{"formula": "alpha-quartz silica", "case": "substitutional N on the O site paired with substitutional Ga on the Si site (N_{O}–Ga_{Si}), lowest-energy configuration for each charge state", "xc": "r2SCAN", "remark": "not checked against measurements", "relaxation volume (charge -1, Fermi level at the valence band top) [Å³]": 12.1, "relaxation volume (charge -1, Fermi level at the conduction band bottom) [Å³]": -2.8}